First-principles data

[r²SCAN] orthorhombic Mg2NiGa3 (Cmcm): nearest-neighbour Ni–Ga distance = 2.47 angstrom, nearest-neighbour Mg–Ga distance = 2.85 angstrom
[r²SCAN+rVV10] orthorhombic RbMnSbSe3 (Cmc2_1): nearest-neighbour Mn–Se distance = 2.50 angstrom, nearest-neighbour Sb–Se distance = 2.68 angstrom, nearest-neighbour Rb–Se distance = 3.45 angstrom
[r²SCAN] monoclinic YMg9Zn3 (C2/m): nearest-neighbour Mg–Zn distance = 2.76 angstrom, first-neighbor distance r(Zn–Zn) = 2.76 angstrom, nearest-neighbour Y–Mg distance = 3.43 angstrom
[r²SCAN] hexagonal MgWB4 (P6/mmm): first-neighbor distance r(B–B) = 1.73 angstrom, nearest-neighbour W–B distance = 2.42 angstrom, nearest-neighbour Mg–B distance = 2.49 angstrom
[r²SCAN] Mg7In4 (P-6m2): nearest-neighbour Mg–In distance = 2.88 angstrom
[r²SCAN] tetragonal Ni15Cu4Ge (P4/mmm): nearest-neighbour Ni–Cu distance = 2.47 angstrom, first-neighbor distance r(Ni–Ni) = 2.47 angstrom, nearest-neighbour Ni–Ge distance = 2.49 angstrom
[r²SCAN] HfTiCu4 (Cmmm): first-neighbor distance r(Cu–Cu) = 2.54 angstrom, nearest-neighbour Ti–Cu distance = 2.65 angstrom, nearest-neighbour Hf–Cu distance = 2.68 angstrom
[r²SCAN] monoclinic Sr2Fe2P2N (C2/m): nearest-neighbour Fe–N distance = 1.85 angstrom, nearest-neighbour Fe–P distance = 2.34 angstrom, nearest-neighbour Sr–N distance = 2.70 angstrom